Simulation summary

r2SCAN ΔSCF on r2SCAN+rVV10 geometries run on Ru(0001) surface with a 1/4 ML p(2×2) oxygen adlayer in hcp hollow sites, Cl atom (in ClHSi; bonded to Si, and to Ru of the surface) of reacted SiH3Cl (split into ClHSi (on O and Ru) and 2 × H (on Ru)), 0.99 nm⁻² coverage (remark: its lab check passed, but had no case like this; other products may be lower) finished: E_B(Cl 2p3/2) (E_F = 0, calibrated to one experimental line) = 198.94 eV
r2SCAN ΔSCF on r2SCAN+rVV10 geometries run on dimerized Si(100) (2×1) with a monolayer of Cl, one on each dimer atom, surface Cl atom (bonded to Al of the adsorbate; 2.6 Å above the adsorbate-free surface's top heavy atom) beside reacted AlMe3 (split into C2H6AlCl (with Cl from the slab, with no bond to the surface) and CH3 (on Si)), 0.85 nm⁻² coverage (remark: its lab check passed, but had no case like this; other products may be lower) finished: E_B(Cl 2p3/2) (adsorbate-free surface E_vac = 0, calibrated to one experimental line) = 204.22 eV